amorphous Si$_4$O$_5$N$_2$ network, reaction Si-N + NH3 → Si-NH2 + H-N of one molecule with one Si-N bond, for a single 1.81 Å bond selected for its low transition-state energy, attacked Si coordinated by 2 O and 2 N, leaving N by 3 Si at 86° and 150° to that bond
functional: r2SCAN+rVV10
remark: barely checked against measurements; a learned potential made the glass; probably about 0.2 eV too low, to judge by coupled cluster on molecules
transition-state energy (relative to the free gas and the empty glass): 0.14 eV